Calculated properties

Formula & Space group & expt. & Theory & Result \\
\hline
Cd$_3$(BO$_3$)$_2$ (cadmium orthoborate) & P$\bar{1}$, #2 & - & r2SCAN shifted to the HSE06 gap & long-wavelength refractive index 1.80; optical dielectric constant 3.24; real part of the complex refractive index at 589 nm 1.83; Δn(λ → ∞) 0.083; refractive-index anisotropy at 589 nm 0.091; Abbe no. 40 \\
AgZnRhF$_6$ & P$\bar{3}$1c, #163 & - & r2SCAN shifted to the HSE06 gap & long-wavelength refractive index 1.68; optical dielectric constant 2.81; real part of the complex refractive index at 589 nm 1.71; Δn(λ → ∞) 0.024; refractive-index anisotropy at 589 nm 0.021; Abbe no. 23 \\
C$_{18}$H$_{18}$N$_8$NiO$_2$ & P$\bar{1}$, #2 & - & r2SCAN+rVV10 shifted to the HSE06 gap & long-wavelength refractive index 1.72; optical dielectric constant 2.97; real part of the complex refractive index at 589 nm 1.75; Δn(λ → ∞) 0.124; refractive-index anisotropy at 589 nm 0.131; Abbe no. 34 \\
Sr$_2$LaSbO$_6$ & R$\bar{3}$, #148 & - & r2SCAN shifted to the HSE06 gap & long-wavelength refractive index 1.88; optical dielectric constant 3.55; real part of the complex refractive index at 589 nm 1.91; Δn(λ → ∞) 0.034; refractive-index anisotropy at 589 nm 0.036; Abbe no. 44 \\
CsBiSeS & R3m, #160 & - & r2SCAN shifted to the HSE06 gap + SOC & long-wavelength refractive index 2.96; optical dielectric constant 8.78; real part of the complex refractive index at 589 nm 3.73; Δn(λ → ∞) 0.301; refractive-index anisotropy at 589 nm 0.738; E$_{onset}$ (direct absorption, α = 1/μm) 1.74 eV \\
LiH$_2$PO$_3$ (lithium dihydrogen phosphite) & Pna2$_1$, #33 & LiH2PO3 (phase not stated): refractive index 1.57 (single crystal, at 435 nm, greatest principal value) & r2SCAN shifted to the HSE06 gap & long-wavelength refractive index 1.54; optical dielectric constant 2.36; real part of the complex refractive index at 589 nm 1.55; Δn(λ → ∞) 0.025; refractive-index anisotropy at 589 nm 0.026; Abbe no. 75 \\
zircon-type scandium orthophosphate & I4$_1$/amd, #141 & - & r2SCAN shifted to the HSE06 gap & long-wavelength refractive index 1.81; optical dielectric constant 3.26; real part of the complex refractive index at 589 nm 1.83; Δn(λ → ∞) 0.097; refractive-index anisotropy at 589 nm 0.101; Abbe no. 56 \\
C6H7Br2N & P21/c & - & r2SCAN+rVV10 shifted to the HSE06 gap & long-wavelength refractive index 1.84; optical dielectric constant 3.37; real part of the complex refractive index at 589 nm 1.90; Δn(λ → ∞) 0.161; refractive-index anisotropy at 589 nm 0.188; Abbe no. 16 \\